InGaZnO4 (R3m) with Si on 4% of the In sites (4.9×10²⁰ cm⁻³), crystal with Ga and Zn in separate layers, periodic array of neutral dopants, at the undoped r2SCAN lattice, no spin-orbit coupling | r2SCAN (remark: not checked against measurements) | Fermi energy E_F above the conduction-band minimum (CBM) 0.785 eV
GaF3 on clean Cu(111), molecularly adsorbed at 1.14 per nm² | vdW-DF2 (remark: the same calculation in r2SCAN+rVV10 missed its lab check) | E_ad (negative values indicate attraction to the surface) -1.25 eV
Li2MgIn (Fm-3m) | HSE06 (remark: not checked against measurements) | total Fermi surface area, summed over both spins 26.4 Å⁻² | v_F (Fermi-surface average) 11.5 ×10⁵ m/s | g(E_F), electronic density of states per atom at the Fermi level 0.269 states/(eV atom)
titanium substituted for silicon at the coherent interface between C54-phase TiSi2(001) and oxygen-terminated alpha-quartz SiO2(0001), one antisite per 0.59 nm² of interface, 1:1 surface-cell match, rotation angle 0.1°, SiO2 under -2.9% and -3.4% in-plane strain, a shortest, c longest | RPBE (remark: not checked against measurements; an idealized interface, with no sites tried inside the SiO2; the antisite atom relaxes over 1 Å off that site) | segregation energy at the most stable site, relative to a substitutional site in bulk TiSi2 (negative = favorable segregation) -2.11 eV
gaseous Ir(CO)(NH3)⁻, singlet, anion of: ammine(carbonyl)iridium | ωB97X-D3(BJ) | net Hirshfeld charge on the Ir atom -0.66 e | Hirshfeld partial charge on the carbonyl (CO) ligand -0.44 e | Hirshfeld ligand charge q(NH₃) 0.10 e
m-hafnium(IV) oxide, substitutional Cd impurity at the Hf site (CdHf), spin magnetic moments of 2 and 1 μB in charge states +2 and +1, respectively | r²SCAN + one-dimensional multiphonon theory with HSE06 coupling (remark: the same atoms are lower as another defect; one charge would lose its carrier to a band; depends on the cell's size; the host also self-traps holes; such values missed their lab check badly, and real capture can be far faster) | direct nonradiative multiphonon hole capture cross section at room temperature, initial charge state +1 3.2e-22 cm²
VSi2 (P6222), interstitial H | RPBE (remark: not checked against measurements) | defect formation energy relative to the lowest-energy H site at the V-rich limit where a native defect becomes spontaneous 0.00 eV | defect formation energy relative to the lowest-energy H site at the Si-rich limit where a native defect becomes spontaneous 0.44 eV | relative formation energy of H (most stable site = 0) at chemical potentials midway between the two limits 0.00 eV
polar Pca2₁ phase of Hf0.5Zr0.5O2 with 12.5 cat.% Ga and compensating vacancies on 3.12% of O sites, ε_biax = +2%, (111) film, one Hf14Zr14Ga4O62 SQS, monodomain, axes: 1 long, 3 along P (P = 0 in fluorite) | r²SCAN+rVV10 (remark: not checked against measurements; the polar phase is strongly distorted) | C11 268 GPa | C22 349 GPa | C33 356 GPa | C23 119 GPa | C13 71 GPa | C12 108 GPa
CH3CCHC on Rh(111) | rev-vdW-DF2 (remark: this method missed its lab check) | formation energy relative to CH4(g) and H2(g) 3.55 eV
a-In-Ga-O (cation ratio In:Ga = 1:1), O atom (neighbours Ga at 1.99 Å (which has 4 O), In at 2.06 Å (5 O), In at 2.18 Å (6 O), In at 2.22 Å (7 O); 2.48 Å from the defect) at interstitial H (charge -1; as H on metal; nearest metals Ga at 1.7 Å, In at 2.0 Å, In at 2.7 Å, Ga at 3.0 Å and In at 3.6 Å) | r²SCAN ΔSCF (remark: not checked against measurements; a learned potential made the glass; usually not the lowest form at this charge; without the cell's charged background, about 0.2 eV higher per unit of positive charge) | E_B(O 1s) − ⟨E_B(O 1s, defect-free film)⟩ -0.27 eV
SiCO glass without hydrogen (carbon content 9 at.%, represented by Si42C10O64), one triplet O2 molecule | PBE0-D3(BJ) on r²SCAN+rVV10 geometries (remark: not checked against measurements; the glass is a bond-switching model; the search can miss sites where the gas takes an electron or reacts) | binding energy at the deepest site in the host (free gas as zero, negative if bound, median across 5 cells) -0.22 eV
the gas-phase ligand exchange Cu(acac)2 + Zn(C2H5)2 → Cu(C2H5)(acac) + Zn(C2H5)(acac), acac: acetylacetonate | transition-state theory with Eckart tunneling on PW6B95-D3(BJ)//ωB97X-D3(BJ) (remark: not checked against measurements; overstated, as the saddle lies below the reactants) | log10(k_∞/cm³ molecule⁻¹ s⁻¹) at 100 °C -13.4 | log10(k_∞/cm³ molecule⁻¹ s⁻¹) at 200 °C -14.0 | log10(k_∞/cm³ molecule⁻¹ s⁻¹) at 300 °C -14.4 | log10(k_∞/cm³ molecule⁻¹ s⁻¹) at 400 °C -14.6
gaseous AlMe2(PH3)⁻, anion of: dimethyl(phosphine)aluminium | ωB97M-V//ωB97X-D3(BJ) | ground-state multiplicity 1
BH3 on Ir(211) | optB88-vdW//rev-vdW-DF2 (remark: the same calculation in rev-vdW-DF2 missed its lab check on binding energies; some starts fell apart, so it may be short-lived) | G_ads (harmonic), 10 Pa, 200 °C -1.08 eV | G_ads (harmonic), 10 Pa, 300 °C -0.84 eV | G_ads (harmonic), 10 Pa, 400 °C -0.60 eV
Sn on Ge's site in free-standing monolayer GeSe (puckered) | rev-vdW-DF2 (remark: an unsure charge correction; such values missed their lab check) | transition level ε(0/2-) measured from the VBM 1.75 eV | transition level ε(0/2-) measured down from the CBM -0.56 eV | CTL (0/-2) w.r.t. vacuum -2.96 eV
pair of neutral Na and Bi atoms in vacuum, lowest state identified, spin-unrestricted SCF | scalar-relativistic CCSD(T) (remark: unlike r2SCAN's) | net number of unpaired spins at a separation of 1.6 Å 0.00
HfSi (hafnium monosilicide) (Pnma), Si antisite on the Hf site (SiHf), minimum-energy arrangement from the configurations searched | PBEsol + dilute-defect thermodynamics with r²SCAN vibrations (remark: not checked against measurements) | base-10 logarithm of the equilibrium number of defects per lattice site at 400 °C in the stoichiometric compound -20.5 | log10 of the equilibrium defect site fraction (per lattice site) at 400 °C, 0.2 at.% Hf excess -49.8 | log10 of the equilibrium defect site fraction (per lattice site) at 400 °C, 0.2 at.% Si excess -2.7
InGaZnO4 (amorphous, low density, 5.53 g/cm³), In atom (bonded to 5 O and 1 H; to 5 O without the defect; 2.11 Å from the defect) at an O vacancy holding two H (charge +2; as one H on metal and a hydroxyl; the missing O was bonded to 3 In and 1 Ga; nearest metals Ga at 1.9 Å, In at 2.3 Å, In at 2.4 Å, In at 2.6 Å and In at 3.5 Å) | r2SCAN (remark: not checked against measurements; a learned potential made the glass; includes a lasting rearrangement of the glass; without the cell's charged background, about 0.2 eV higher per unit of positive charge; with the core hole its sign may differ) | initial-state indium 1s core-electron binding energy minus its mean value in the film without defects 0.06 eV | initial-state In 1s core-level shift (CLS) from the same atom's binding energy in the pristine structure 0.31 eV
Ta (elemental tantalum) (Im-3m), one-dimensional strain normal to (111), laterally clamped | RPBE (remark: past the first instability in r2SCAN) | σ_true (tension, ε = 27%) 30.4 GPa | σ_true (tension, ε = 30%) 31.4 GPa | σ_true (tension, ε = 33%) 32.1 GPa | σ_true (tension, ε = 36%) 32.6 GPa | σ_true (tension, ε = 39%) 32.9 GPa | σ_true (tension, ε = 42%) 33.0 GPa
H⁻ production by DEA to gas-phase SiH2BrI with SiHBrI as the neutral fragment | ωB97M-V//ωB97X-D3(BJ) (remark: not checked against measurements) | reaction threshold energy from thermochemistry at 0 K 3.00 eV
a-In–Ga–Zn–O with cation ratio In:Ga:Zn = 1:1:4, Zn atom (bonded to 5 O at 1.91 to 2.19 Å), quenched, defect-free, sample ID 3 | r2SCAN (remark: such values missed their lab check; a learned potential made the glass) | nuclear quadrupole coupling constant C_Q of ⁶⁷Zn -15.8 MHz | asymmetry parameter of the nuclear quadrupole interaction 0.51
2H-MoS2 (P63/mmc), O on S's site, 2H polytype, at the measured lattice, charge 0, atom: Mo with 1 O at 2.07 Å and 5 S at 2.39 to 2.41 Å, 2.1 Å from the defect | PBEsol ΔSCF on r²SCAN geometries (remark: such values missed their lab check, which had only other elements) | E_B(Mo 3d) − E_B(Mo 3d, perfect crystal) 0.23 eV
gaseous SO, name: sulfur monoxide | B2GP-PLYP-D3(BJ)//ωB97X-D3(BJ) (remark: not checked against measurements) | IP_vert 10.36 eV | adiabatic ionisation potential (AIP) 10.32 eV | vertical electron affinity (VEA) 0.83 eV | E(neutral) − E(anion) at the anion's equilibrium geometry 1.13 eV
C (carbon) (Fd-3m), Cl at a substitutional site (ClC), charge state +2, 1 unpaired electron, free-carrier scattering neglected, defect concentration 1 × 10²⁰ cm⁻³ | PBEsol (partly with r²SCAN force constants) + T-matrix and Boltzmann transport (remark: the same calculation in r2SCAN missed its lab check on dopants that give free carriers; leaves out scattering by the defect's spin or reorientation; from a small supercell, whose images affect the defect strongly; the force constants are rough) | 300 K lattice thermal conductivity with phonon MFPs boundary-limited to 20 nm 59.6 W/(m·K) | 300 K lattice thermal conductivity with phonon MFPs boundary-limited to 100 nm 141 W/(m·K) | 300 K lattice thermal conductivity with phonon MFPs boundary-limited to 1000 nm 232 W/(m·K)